{"formula": "NbP₂", "sg": "#139", "xc": "PBEsol", "c13 [GPa]": 77.43, "c33 [GPa]": 468.7, "c44 [GPa]": 79.23, "Poisson's ratio ν_H in the Hill approximation": 0.233, "longitudinal sound speed in the polycrystalline material [km s⁻¹]": 7.460, "isotropic aggregate V_S [km s⁻¹]": 4.402}
{"formula": "wurtzite BeTe", "measured": "BeTe (F-43m): band gap 2.8 eV", "xc": "HSE06@PBE", "computed band gap [eV]": 2.83}
{"formula": "Ga₂NiS₄", "sg": "#12", "case": "+1.5% uniaxial strain parallel to [010]", "xc": "rev-vdW-DF2", "lattice parameter a [angstrom]": 6.247, "lattice constant b [angstrom]": 3.668, "c-axis length [angstrom]": 11.97, "density [g/cm^3]": 3.951, "average distance from each atom to its closest neighbor [angstrom]": 2.283, "shortest bond length from S to its first coordination sphere [angstrom]": 2.234}
{"formula": "Ca₆Co₄O₁₅Y₂", "sg": "#5", "xc": "PBE+U", "maximum local spin moment [Bohr magnetons]": 3.000}